With r²SCAN, we obtain for La6GaGe2 (Immm) a La 5d PDOS per atom integrated over occupied states of 2.1, a lanthanum 5d band centre (filled states only, Fermi level at zero) of -1.34 eV, a La 4f PDOS per atom integrated over occupied states of 0.1, a lanthanum 4f band centre (filled states only, Fermi level at zero) of -1.06 eV, a Ga 4s PDOS per atom integrated over occupied states of 1.2 and a gallium 4s band centre (filled states only, Fermi level at zero) of -5.76 eV.